| Formula | Symmetry | Case | Method | Remark | net spin magnetic moment per cell [μB] | Maximum site-projected spin moment [μB] |
|---|---|---|---|---|---|---|
| SnGeO4 | Cmmm, #65 | Al substituting for Sn (AlSn), 25% Al doping | DFT (PBEsol) | doubtful | 0.180 | 0.033 |
| MoCuO4 | Cmcm, #63 | neutral O self-interstitial (O_i), 36-atom supercell | DFT (PBEsol) | - | 6 | 0.633 |
| Ga4Al2N3P3 | P2 | neutral Al vacancy (site 2 of 2), 24-atom cell | hybrid DFT (HSE06) | doubtful | 0.250 | 0.035 |
| RaCo2F6 | P-31m | neutral Co vacancy, 27-atom cell | DFT (PBEsol) | - | 17 | 2.867 |